DFT results

With PBEsol, we obtain for Ta5VN6 [P-62m] an E_form of -1.3 eV atom⁻¹. With revPBE, we obtain for Nb3CN2 [Immm] (remark: doubtful: it includes the strain energy of another functional's geometry) an E_form of -0.9 eV atom⁻¹.